Simulation summary

crystal; symmetry; case; method; remark; result
hydroxylated monoclinic HfO2(001), with 7.6 bridging OH per nm², then modified (added HF: 0.9 per nm²); -; recoil ejection of F from the surface, one trajectory with 8.409 eV imparted along the outward normal to F lying 0.08 Å below the uppermost atom and held to the surface by 1 F-Hf bond, 1.06 nm² surface cell at 0 K; r²SCAN molecular dynamics; the fragment may still share charge with the slab where its flight was stopped; "kinetic energy of the F along the normal (at 5.95 fs) 7.43 eV; kinetic energy of the F along the normal (at 12.42 fs) 6.12 eV; kinetic energy of the F along the normal (at 18.31 fs) 5.22 eV; kinetic energy of the F along the normal (at 25.99 fs) 4.39 eV; kinetic energy of the F along the normal (at 34.31 fs) 3.79 eV; kinetic energy of the F along the normal (at 41.67 fs) 3.40 eV"
Al3O3N (amorphous); -; reaction Al-N + H2 → Al-H + H-N of one molecule with one Al-N bond, at a 1.89 Å scissile bond chosen as representative, where the attacked aluminum has 1 O and 3 N ligands and the leaving nitrogen binds 4 Al, its other bonds at 82°, 88° and 114° to this one; r²SCAN on r²SCAN+rVV10 geometries; "barely checked against measurements; a learned potential made the glass; other bonds change too; probably about 0.2 eV too low, to judge by coupled cluster on molecules; the search is unsure in glasses with a metal; the attacked bond doesn't fully break"; "transition-state energy (relative to the free gas and the empty glass) 3.01 eV; activation barrier (from the molecule's lowest state beside the bond) 0.79 eV"
surface reaction CH3NCH_ads → CH3N_ads + CH_ads at the Co/Si-terminated (110) surface of CoSi2; -; -; harmonic transition-state theory on optB88-vdW//rev-vdW-DF2; the same calculation in rev-vdW-DF2 missed its lab check on barriers; "log10 of the forward rate constant in s⁻¹ (200 °C) 1.9; log10 of the forward rate constant in s⁻¹ (300 °C) 3.8; log10 of the forward rate constant in s⁻¹ (400 °C) 5.1; log10 of the backward rate constant in s⁻¹ (300 °C, per site at unit coverages) -0.7"
rutile O2Sn; -; In substitutional on Sn, charge +1, spin 1, about C2v symmetry, nucleus: Sn with 6 O at 2.04 to 2.07 Å, 4.76 Å from the atom with the most spin, mean of 2 alike; DD-PBE0 on HSE06 geometries; -; net spin on the atom (in its Voronoi cell) 0.000 electrons
a single N adatom on Rh(110); -; -; PBEsol; the same calculation in r2SCAN+rVV10 missed its lab check on barriers; hopping diffusion barrier in the easiest direction 0.544 eV
wurtzite Al0.67Sc0.33N(0001) capacitor with short-circuited Mo(110) electrodes; -; 8 cation planes thick, ordered alloy with zigzag chains of the rarer cation, bcc Mo strained to fit the film, single domain, with Ti in place of the metal of the electrode's first plane at its top interface; TASK on r²SCAN+rVV10 geometries; "not checked against measurements; an interface reacted; such voltages were far off in lab checks, mostly with the wrong sign"; built-in voltage (top electron barrier minus bottom, at zero displacement field) -0.68 V
silanol-terminated SiO2 (α-cristobalite, (101) face) with 4.9 single ≡Si–OH sites per nm²; -; "C atom (bonded to 3 H and In; one of 2 alike) of intact adsorbed InMe2(OiPr), adsorption density 0.61 nm⁻²"; r²SCAN on r²SCAN+rVV10 geometries; at best metastable, as a reacted form is lower; "Bader charge of C (ground state) -0.43 e; Bader charge of C (with the core hole, counting its charge) -1.23 e; adsorbate's gain of Bader electrons with the core hole (which overstates the charge transfer) 0.07; range of the initial-state C 1s shifts over the like atoms (highest less lowest) 0.15 eV"
GaN; -; defect pair of an In substitutional on Ga and an interstitial H atom, charge -1, atom: In with 1 H at 1.93 Å and 4 N at 2.14 to 2.15 Å, part of the defect; r²SCAN; -; Bader charge of In (ground state) 1.57 e
amorphous In-Ga-Zn oxide (In:Ga:Zn = 1:3:2); -; "Zn atom (bonded to 5 O; 3.62 Å from the defect) at an O vacancy holding two H (charge +2; as one H on metal and a hydroxyl; the missing O was bonded to 2 Ga and 2 Zn; nearest metals Zn at 1.5 Å, Ga at 1.9 Å, Zn at 2.2 Å, Ga at 2.3 Å and Ga at 3.3 Å)"; r²SCAN; "not checked against measurements; a learned potential made the glass; without the cell's charged background, about 0.2 eV higher per unit of positive charge; with the core hole its sign may differ"; "initial-state Zn 1s binding-energy shift (relative to its element's mean in the defect-free film) -0.24 eV; initial-state Zn 1s binding-energy shift (relative to the same atom without the defect) -0.21 eV"
Ge(111) capped by a monolayer of H, one on each topmost Ge; -; "etch step (*Ge)GeCl3 + Cl(g) → *Ge• + GeCl4(g) (Cl• breaking the last Ge-Ge back bond; once the site has reacted with 2 HCl), simulation cell with a 1.25 nm² cross-section parallel to the surface"; RPBE//r²SCAN+rVV10; "r2SCAN+rVV10 missed its lab check on barriers; a barrierless path may exist; semilocal DFT tends to lower or remove radicals' barriers; without the halogen atom's spin-orbit coupling"; transition-state energy (relative to the separated reactants) -0.02 eV
amorphous mixed oxide of indium, gallium and zinc in the atomic proportions 2:3:1; -; "Ga atom (bonded to 4 O; 2.28 Å from the defect) at an O vacancy (charge +2; the missing O was bonded to 1 In, 2 Ga and 1 Zn; nearest metals Zn at 2.2 Å, Ga at 2.3 Å, Ga at 2.3 Å, In at 2.5 Å and Ga at 3.3 Å)"; r²SCAN; "such values missed their lab check; a learned potential made the glass; includes a lasting rearrangement of the glass"; "quadrupole coupling C_Q of ⁷¹Ga -16.7 MHz; field-gradient asymmetry η 0.10"
Zr on Ta's site in amorphous Ta75Si25; -; mean over sites; RPBE on r²SCAN geometries; "not checked against measurements; a learned potential made the glass; only 1 site gave a value; sites were chosen for an easy hop of the host's atom"; "binding energy to a neighbouring Ta vacancy (positive if they attract) 0.40 eV; barrier to hop into a neighbouring Ta vacancy 0.59 eV; activation energy of the vacancy hop relative to Ta's own (barrier difference less binding) -0.59 eV"
Pb-doped InGaZnO4 (R3m, 6.25% of Ga sites, 7.7×10²⁰ cm⁻³); -; layered Ga/Zn ordering, periodically repeated neutral impurities, r2SCAN lattice of the pure host crystal, spin-orbit coupling not included; LAK on r²SCAN geometries; not checked against measurements; "magnetic moment per dopant 0.99 μB; magnetic moment on Pb 0.29 μB; magnetic moment on Pb's neighbors 0.55 μB"
HfO4Zr; Pc; Ti substitutional on Hf, total magnetic moment 1 μB for q = +1 and 0 μB for q = 0; DD-r²SCAN; "the same atoms are lower as another defect; such values missed their lab check"; "effective phonon energy (charge +1, along the +1/0 configuration coordinate) 30 meV; relaxation energy (charge 0, from the geometry of charge +1) 1.40 eV; Huang Rhys factor (charge 0, from the geometry of charge +1) 38; effective phonon energy (charge 0, along the +1/0 configuration coordinate) 32 meV; emission width at 0 K (electron capture at charge +1) 0.56 eV"
AlN; -; defect pair of a C substitutional on N and a Hf substitutional on Al, q = +1, S = 1/2, approximately C_3v symmetry; HSE06; -; "net spin on all the Al atoms 0.03 electrons; net spin on all the C atoms 0.65 electrons; net spin on all the Hf atoms 0.13 electrons; net spin on all the N atoms 0.19 electrons"
bare Pd(111); -; S atom (bonded to H and C, and to 2 Pd of the surface) of intact adsorbed EtSH, coverage 0.95 per nm²; r²SCAN ΔSCF on r²SCAN+rVV10 geometries; not checked against measurements; "core-level S 2p3/2 binding-energy shift (relative to S bonded to H and C in gaseous EtSH, after adding the adsorbate-free surface's work function) -0.22 eV; initial-state part of the S 2p3/2 shift (relative to S bonded to H and C in gaseous EtSH, after adding the adsorbate-free surface's work function) 3.26 eV; final-state (screening) part of the S 2p3/2 shift (relative to S bonded to H and C in gaseous EtSH, after adding the adsorbate-free surface's work function) -3.48 eV"
orthorhombic GeNi; Pnma; MnP prototype, b < a < c setting, [001] tensile loading, other stresses relaxed to zero; PBEsol; not checked against measurements; engineering tensile strain at the peak stress 10 %
single Sr atom on freestanding GaS monolayer with one S vacancy in the top S layer; -; as-landed position, atom supplied from below; r²SCAN+rVV10; -; "Bader charge of Sr 1.57 e; Hirshfeld moment of Sr 0.00 μB; net spin moment 0.0 μB; shortest Sr-S distance 2.75 Å"
hydrolysis of the Si–N bond in the silicon nitride cluster model Si(NH2)2(OH)-NHSiH3 by water in aqueous solution; -; neat H₂O, associative path, 4 added explicit H₂O; r²SCAN-D4/SMD//B3LYP-D4; "this method missed its lab check; in ωB97M-V/SMD it lies below a neighboring minimum, so is no barrier from that side"; Gibbs energy of the fourth transition state relative to the separated reactants (H transfer, 25 °C) 9.0 kJ/mol
bare NiSi(010), in the setting Pnma, whose b is the shortest axis; -; I atom (bonded to 2 Ni of the surface) of reacted HfI4 (split into HfI2 (on Ni and Si), I (on Ni) and I (on Si)), coverage 0.89 per nm²; RPBE ΔSCF on r²SCAN+rVV10 geometries; "its lab check passed, but had no case like this; the thin slab distorts; the surface is metastable, as it has a lower form; other products may be lower"; core-level I 3d5/2 binding energy (from the Fermi level, calibrated to one measured line) 618.98 eV
adsorbed NH2NH on Ru(0001) bearing 1.3 preadsorbed 1,1,1,5,5,5-hexafluoroacetylacetonate (hfac) groups per nm²; -; 1.59 nm² cell, hfac: hexafluoroacetylacetonate; rev-vdW-DF2; -; "net Bader charge on the adsorbate -0.18 e; work function change on adsorption -0.36 eV; highest harmonic wavenumber of the adsorbate 3332 cm-1"
interstitial oxygen near the interface between amorphous ZrO2 and the underlying amorphous Al2O3; -; in amorphous Al2O3, 0.9 Å away from interface 1, relaxed coordination 2 × Al + 1 × Zr in charge state +2 and 3 × Al in charge state -2; HSE06; "one site in one model; the defect moves or rebonds away from this site; this method missed its lab check; includes rebonding"; mass-weighted displacement ΔQ between the charge states (+2/0) 7.1 amu^½ Å
interstitial H in amorphous In2O3 (in cells of 150 atoms); -; structure 4, 150 atoms per cell, E_F = E_C, μ = ½E(H2); DD-PBE0; "a learned potential made the glass; not checked against measurements"; "formation energy at the most stable site (charge +1) -1.49 eV; formation energy at the most stable site (charge -1, counting only the hydride at -1) 1.13 eV"
amorphous indium-zinc oxide (2:1 In:Zn); -; O atom (neighbours In at 2.11 Å (which has 5 O), In at 2.14 Å (5 O), In at 2.16 Å (6 O), Zn at 2.39 Å (5 O)), non-defective cell, melt-quench realization 7, spectrum broadened by 1 eV, photon energies calibrated using the experimental ZnO peak; r²SCAN with half a core hole; "not checked against measurements; a learned potential made the glass"; "peak cross-section of the O K-edge absorption (1st of 3 peaks) 0.97 Mb; peak cross-section of the O K-edge absorption (2nd of 3 peaks) 0.92 Mb; peak cross-section of the O K-edge absorption (3rd of 3 peaks) 0.96 Mb"
hydroxylated α-Al2O3(0001), with 15.3 bridging OH per nm²; -; reaction O-H* + As(NMe2)3 → O-As(NMe2)2* + HNMe2 (first ligand exchange), 1.37 nm² cell; r²SCAN+rVV10; this method missed its lab check on barriers; "activation barrier (from the adsorbed state) 1.16 eV; transition-state energy (relative to the separated reactants) 0.41 eV; reverse barrier (from the adsorbed products) 0.02 eV"
Si substituting for Ga in free-standing monolayer GaTe; -; -; r²SCAN+rVV10 with spin–orbit coupling; such values missed their lab check; "transition level above valence band (+1/0) 1.26 eV; transition level below conduction band (+1/0) 0.46 eV; transition level relative to the vacuum level (+1/0) -4.15 eV; transition level above valence band (0/-1) 1.68 eV; transition level below conduction band (0/-1) 0.03 eV; transition level relative to the vacuum level (0/-1) -3.73 eV"
amorphous In-Ga-Zn oxide (In:Ga:Zn = 5:1:3); -; "Zn atom (bonded to 4 O; 2.47 Å from the defect) at interstitial H (charge +1; as a hydroxyl; nearest metals Zn at 2.4 Å, Zn at 2.5 Å, Zn at 2.5 Å, In at 2.6 Å and In at 2.7 Å)"; r²SCAN; "not checked against measurements; a learned potential made the glass; the structure isn't a minimum in HSE06; includes a lasting rearrangement of the glass; without the cell's charged background, about 0.2 eV higher per unit of positive charge; with the core hole its sign may differ"; "initial-state Zn 1s binding-energy shift (relative to its element's mean in the defect-free film) -0.07 eV; initial-state Zn 1s binding-energy shift (relative to the same atom without the defect) 0.04 eV"
pristine (110) facet of GaP; -; "reaction H2Se(g) → SeH* + H* (dissociative adsorption; SeH goes to the Ga atom and H to the P atom) at two bonded surface atoms (bare Ga and bare P), calculated in a cell of 1.25 square nanometers"; r²SCAN+rVV10; charges from the smooth valence density; "total Bader charge of the atoms that came from the gas (at the transition state) -0.13 e; total Bader charge of the atoms that came from the gas (with the products adsorbed) -0.81 e"
gas-phase dissociation ScCl3(py)⁺ → ScCl3⁺ + pyridine; -; py: pyridine; ωB97M-V//ωB97X-D3(BJ); not checked against measurements; dissociation energy at 0 K 2.90 eV
amorphous mixed oxide of indium, gallium and zinc in the atomic proportions 5:1:6; -; In atom (bonded to 5 O at 2.04 to 2.25 Å), no defects, quench #5; LAK on r²SCAN geometries; "such values missed their lab check, which had only other elements; a learned potential made the glass"; quadrupole coupling C_Q of ¹¹⁵In -127 MHz
amorphous Ga2O3; -; "Ga atom (bonded to 4 O; 3.09 Å from the defect) at an O vacancy (charge 0; the missing O was bonded to 3 Ga; nearest metals Ga at 1.6 Å, Ga at 1.8 Å, Ga at 2.1 Å, Ga at 3.1 Å and Ga at 3.3 Å)"; r²SCAN; "such values missed their lab check; a learned potential made the glass"; "quadrupole coupling C_Q of ⁷¹Ga 17.7 MHz; field-gradient asymmetry η 0.88"
amorphous indium-gallium oxide (1:2 In:Ga); -; "Ga atom (with a share of the trapped electrons; neighbours O at 1.88, 1.92 and 1.93 Å; nearest metal Ga at 2.53 Å; 2.83 Å from the defect) at interstitial H (charge -1; as a hydroxyl; nearest metals Ga at 2.5 Å, Ga at 2.6 Å, In at 2.6 Å, Ga at 2.8 Å and In at 2.8 Å)"; r²SCAN ΔSCF; "not checked against measurements; a learned potential made the glass; metals trap two of the electrons, and in HSE06 such forms are almost never as stable as charge +1; includes a lasting rearrangement of the glass; without the cell's charged background, about 0.2 eV higher per unit of positive charge"; core-level Ga 2p binding-energy shift (relative to its element's mean in the defect-free film) -0.21 eV